Simulation summary

IrAl (Pm-3m), H interstitial defect, lowest-energy site, H coordinated by 2 Ir and 4 Al, relative to gas-phase H2 / r²SCAN+rVV10 on rescaled r²SCAN geometries (remark: not checked against measurements; the real crystal is probably full of vacancies, unlike this ideal one) / solution energy without ZPE correction: 1.69 eV / dissolution energy with r2SCAN zero-point correction: 1.75 eV
interstitial O2 molecule in amorphous In-Ga-Zn oxide (In:Ga:Zn = 1:2:1) / r2SCAN (remark: a learned potential made the glass; not checked against measurements, and a related check on crystals missed) / site-to-site standard deviation of the 0/-2 thermodynamic transition level (sites beside voids): 0.18 eV / site-to-site standard deviation of the 0/-1 thermodynamic transition level (sites beside voids): 0.25 eV / site-to-site standard deviation of the -1/-2 thermodynamic transition level (sites beside voids): 0.27 eV
amorphous Al2O3 with 7.2 OH per nm², reaction [C4H10N]* + MoO2Cl2 → Cl* + [C4H10N]MoO2Cl* at a full inhibitor layer of butylamine (bound by BuNH2 + OH* → C4H10N* + H2O; 3.6 per nm²), less one molecule per cell,, 1.11 nm² cell, gas at 10 Pa / transition-state theory on rev-vdW-DF2//r²SCAN+rVV10 (remark: not checked against measurements; an unconfirmed saddle; one patch of a glass that a learned potential made; other bonds change too; the product can fall back, so it assumes a further step that takes 1 s; the slab has a lower form; with estimated vibrations) / log10 of the net turnover frequency in s⁻¹ at 250 °C, neglecting competing reactions: -2.4 / log10 of the net turnover frequency in s⁻¹ at 400 °C, neglecting competing reactions: -2.4 / log10 of the net turnover frequency in s⁻¹ at 550 °C, neglecting competing reactions: -4.2
SrHfO3 with the perovskite structure, (111) epilayer with +2% biaxial strain, sp. gr. P21/c / DD-PBE0 on r²SCAN+rVV10 geometries (remark: not checked against measurements) / calculated band gap: 6.18 eV
CsCl-type RuAl(110) under a thin melt-quenched SiO2 layer deposited with about 4 extra O atoms per nm², layer with 43 atoms nm⁻², mean of 2 structures, cell cross-section 101 Å² / r²SCAN + Boltzmann transport (remark: this method missed its lab check on pure metals; a learned potential made the layer) / surface diffuseness 1 − p (0 = fully specular): 0.720 / resistivity increase due to surface scattering times film thickness, per surface, for thick films, averaged over the direction of current flow: 7.85 μΩ cm nm / thickness-normalized surface resistivity contribution, Δρ·t per surface, thick film, [001] current direction: 3.93 μΩ cm nm / thickness-normalized surface resistivity contribution, Δρ·t per surface, thick film, [1-10] current direction: 11.77 μΩ cm nm
gas-phase dissociative electron attachment e⁻ + InF3(py) → InF2(py)⁻ (as loosely held pieces) + F, py: pyridine / r²SCAN-D4//ωB97X-D3(BJ) (remark: not checked against measurements) / reaction threshold energy from thermochemistry at 0 K: 2.34 eV
dissociation of SiH(NiPr2) into Si(NiPr2) and H in the gas phase / B2GP-PLYP-D3(BJ)//ωB97X-D3(BJ) (remark: not checked against measurements) / D_0: 3.13 eV
polar orthorhombic ZrO2 (space group Pca2_1) with 12.5% of the cations replaced by Lu and 12.5% by Nb, cell relaxed to zero stress, single Zr24Lu4Nb4O64 SQS, all units switched together via the tetragonal structure / LDA (remark: not checked against measurements) / ferroelectric switching barrier: 34.3 meV per formula unit / energy of the switched state referenced to the as-built state, dopants staying on the same sites: -1.1 meV per formula unit / P_s = ΔP/2 along the c axis: 57.0 μC/cm2
GaN, N–B defect pair (N_i–B_Ga), charge 0, spin 1/2, about Cs symmetry, nucleus: B with 4 N at 1.50 to 1.65 Å, part of the defect, 1.5 Å from the atom with the most spin / PBEsol on HSE06 geometries / ¹¹B isotropic HFCC: -13.6 MHz / ¹¹B anisotropic hyperfine constant b (A∥ = a + 2b): 2.46 MHz / boron-11 quadrupole coupling constant (QCC): -0.54 MHz / Voronoi spin population of the atom: 0.005 electrons
CHCCH on the Co/Si-terminated (110) surface of CoSi2 / rev-vdW-DF2 (remark: this method missed its lab check) / E_f (vs. CH4(g), H2(g)): 4.03 eV
reaction Lu(OH)3⁺(g) → Lu(OH)2⁺(g) + OH(g) / ωB97M-V//ωB97X-D3(BJ) (remark: not checked against measurements) / 0 K dissociation energy: 1.39 eV
single F-for-O substitution in an amorphous oxide with cation composition In:Ga:Zn = 1:3:2, on a threefold-coordinated O site with Ga neighbors at 1.87, 1.87 and 1.88 Å in the pristine host / HSE06 (remark: a learned potential made the glass; not checked against measurements; one site in one model) / transition level ε(+1/-1) measured down from the CBM: -0.55 eV
sinoite (Si2N2O), Zn incorporated on the Si sublattice, most stable configuration of each charge state / HSEsol (remark: the supercell may bias an open shell's anisotropy; not checked against measurements) / dE_f/dε for biaxial strain in the (001) plane, tension positive, q = 0: -113 meV/% / formation energy change per unit tensile strain under [100] uniaxial stress, defect charge 0: -74 meV/%
OBO adsorbed on Ir(111) / rev-vdW-DF2 (remark: this method missed its lab check) / formation energy E_f with respect to gaseous H2O, BH3 and H2: -2.23 eV
isolated neutral Nb–Pt diatomic system, most stable electronic state found, E = 0 for the dissociated atoms / scalar-relativistic CCSD(T) (remark: not checked against measurements; lacks spin-orbit coupling, which matters here) / interatomic potential energy U(r) at r = 1.1 Å: 147.0 eV / interatomic potential energy U(r) at r = 1.2 Å: 89.76 eV / interatomic potential energy U(r) at r = 1.3 Å: 54.11 eV / interatomic potential energy U(r) at r = 1.4 Å: 31.44 eV / interatomic potential energy U(r) at r = 1.5 Å: 17.19 eV / interatomic potential energy U(r) at r = 1.6 Å: 8.234 eV
amorphous HfO2 with 6.7 OH/nm², reaction WCl5 → WCl4* + Cl*, supercell area 1.19 nm², p_gas = 10 Pa / transition-state theory on rev-vdW-DF2//r²SCAN+rVV10 (remark: this method missed its lab check on sticking probabilities; a higher saddle may lie on the way; one patch of a glass that a learned potential made; other bonds change too) / log10 k_r (reverse reaction, k_r in s⁻¹) at 250 °C: 4.3